Calculated properties

tetragonal Sr2MnO3F (space group P4/nmm), temperature: 300 K by r2SCAN+U -> intragrain lattice thermal conductivity along a for a grain size of 100 nm 3.1 W/m·K, lattice thermal conductivity κL of an individual 100 nm crystallite along the b axis 3.1 W/m·K, lattice thermal conductivity κL of an individual 100 nm crystallite along the c axis 1.3 W/m·K
monoclinic lead zirconate (PbZrO3) (space group Cm) by HSE06 hybrid DFT -> electronic part of the relative permittivity (εel) 5.18, n 2.28, Δn 0.058, sub-bandgap reflectance 0.152, high-frequency polarizability α∞ 10.1 Å³ per formula unit [lab value: PbZrO3 (Pbam): electronic permittivity = 4.8, refractive index = 2.16 (at 589 nm, least principal value)]
RhAsSe (space group P213) by r2SCAN meta-GGA -> volume 17.7 A^3/atom
rhombohedral LiRhF6 (space group R-3) by r2SCAN meta-GGA -> cv at 298 K 0.723 J/g·K
trigonal MgZn2P2 (space group P-3m1) by r2SCAN meta-GGA -> strongest IR peak position 254 cm^-1, IR intensity of the most intense mode 1734 km/mol, IR intensity summed over all modes 3360 km/mol, maximum polar-mode LO frequency ωLO 344 cm^-1
rhombohedral ScInS2 (space group R3m) by r2SCAN meta-GGA -> Δa/a (%) per 1% ΔV/V 0.33, linear strain along c (%) per 1% increase in volume 0.35
monoclinic tin(II) iodide (SnI2) (space group C2/m), electrons by r2SCAN+SOC -> Seebeck coefficient at 300 K and a carrier concentration of 1e+18 cm⁻³ -403 μV K⁻¹, Seebeck coefficient at 300 K and a carrier concentration of 1e+19 cm⁻³ -215 μV K⁻¹, Seebeck coefficient at 300 K and a carrier concentration of 1e+20 cm⁻³ -100 μV K⁻¹, Seebeck coefficient at 300 K and a carrier concentration of 1e+21 cm⁻³ -35 μV K⁻¹
orthorhombic stannous sulfate (SnSO4) (space group Pnma) by r2SCAN+rVV10 -> average on-site force constant of Sn 114 N/m, average on-site force constant of S 1177 N/m, average on-site force constant of O 343 N/m
triclinic Ba7Cr(BO3)6 (space group P-1), temperature: 600 K by r2SCAN+U -> median mean free path Λ of thermal energy carriers 8.5 nm, median vg of heat-carrying phonons 2.0 km/s, median τ of heat-carrying phonons 3.4 ps
triclinic BaAg2TiSe3S (space group P1) by r2SCAN+rVV10 and r2SCAN -> strongest IR peak position 415 cm^-1, IR intensity of the most intense mode 797 km/mol, IR intensity summed over all modes 2125 km/mol, maximum polar-mode LO frequency ωLO 444 cm^-1
rhombohedral Ag2Ta4O11 (space group R-3c), holes by r2SCAN+SOC (remark: The holes are so heavy that they may hop rather than move in bands, which the calculation assumes) -> Seebeck coefficient at 600 K and a carrier concentration of 1e+18 cm⁻³ 808 μV K⁻¹, Seebeck coefficient at 600 K and a carrier concentration of 1e+19 cm⁻³ 609 μV K⁻¹, Seebeck coefficient at 600 K and a carrier concentration of 1e+20 cm⁻³ 411 μV K⁻¹, Seebeck coefficient at 600 K and a carrier concentration of 1e+21 cm⁻³ 215 μV K⁻¹
monoclinic PbTi(PO4)2 (space group C2/c) by r2SCAN meta-GGA (remark: has imaginary modes; without LO-TO splitting) -> highest Γ-point phonon frequency 1164 cm^-1
Cu2Ga2SeS3 (space group C2), at 300 K by r2SCAN meta-GGA -> lattice contribution to the thermal conductivity parallel to a 9.3 W/m·K, κL,b 8.4 W/m·K, c-axis phonon thermal conductivity kph 9.3 W/m·K
rhombohedral MgMn5O7F (space group R3m) by HSE06 hybrid DFT -> electronic part of the relative permittivity (εel) 4.31, n 2.08, Δn 0.109, sub-bandgap reflectance 0.122, high-frequency polarizability α∞ 20.0 Å³ per formula unit
triclinic C2H7GdO8S (space group P-1) by r2SCAN+rVV10 -> √⟨u²⟩ per Cartesian component for Gd at 0 K 0.033 Å, √⟨u²⟩ per Cartesian component for H at 0 K 0.153 Å, √⟨u²⟩ per Cartesian component for C at 0 K 0.063 Å, √⟨u²⟩ per Cartesian component for O at 0 K 0.064 Å, √⟨u²⟩ per Cartesian component for S at 0 K 0.042 Å
rhombohedral ordered W0.5Mo0.5F3 (space group R-3) by r2SCAN+U -> √⟨u²⟩ per Cartesian component for W at 0 K 0.031 Å, √⟨u²⟩ per Cartesian component for Mo at 0 K 0.035 Å, √⟨u²⟩ per Cartesian component for F at 0 K 0.066 Å
monoclinic Cs5TlCl6 (space group C2/m) by r2SCAN+rVV10 -> energy above the hull (EAH) 44 meV atom⁻¹, atomization energy per atom 3.29 eV/atom, crystal density 3.77 g/cm3, ΔHf (incl. SOC) -2.094 eV/atom
2H-AuAlO2 (space group P63/mmc), at 600 K by r2SCAN meta-GGA -> lattice contribution to the thermal conductivity 16 W/m·K, isotopically pure κph 16 W/m·K, lattice thermal conductivity at a grain size of 100 nm 12 W/m·K, phonon thermal diffusivity Dph 4.6 mm²/s, ρc_v 3.42 MJ/(m³ K), Cv-weighted anharmonic phonon linewidth as % of frequency 2.0
orthorhombic SrIrIn2 (space group Cmcm), Sr 3d5/2 core level by HSE06 hybrid DFT -> binding energy with respect to EF 131.87 eV
hR3-calcium disilicide by r2SCAN meta-GGA -> maximum phonon frequency 428 cm^-1, average phonon frequency ⟨ω⟩ 249 cm^-1, equivalent Debye temperature for the first phonon frequency moment 478 K, largest frequency gap in the phonon band structure 79 cm^-1, zero-point energy (ZPE) 46.3 meV atom⁻¹, cv at 298 K 0.681 J/g·K
α-beryllium hydride (space group Ibam), electrons by HSE06+SOC -> peak thermoelectric power factor per relaxation time at 300 K 10 ×10¹⁰ W/(m K² s), peak thermoelectric power factor per relaxation time at 600 K 34 ×10¹⁰ W/(m K² s), peak thermoelectric power factor per relaxation time at 900 K 62 ×10¹⁰ W/(m K² s)
tetragonal YAlO2S (space group P4mm) by r2SCAN meta-GGA -> √⟨u²⟩ per Cartesian component for Y at 298 K 0.063 Å, √⟨u²⟩ per Cartesian component for Al at 298 K 0.064 Å, √⟨u²⟩ per Cartesian component for O at 298 K 0.070 Å, √⟨u²⟩ per Cartesian component for S at 298 K 0.074 Å
trigonal GdCrTeO6 (space group P-31c), temperature: 300 K by r2SCAN+U -> frequency ω at which the normalized cumulative κL of 100 nm grains reaches 50% 89 cm^-1, frequency ω at which the normalized cumulative κL of 100 nm grains reaches 90% 325 cm^-1
CuMoO3F2 (space group P21/m) by r2SCAN meta-GGA -> average on-site force constant of Cu 220 N/m, average on-site force constant of Mo 779 N/m, average on-site force constant of O 284 N/m, average on-site force constant of F 118 N/m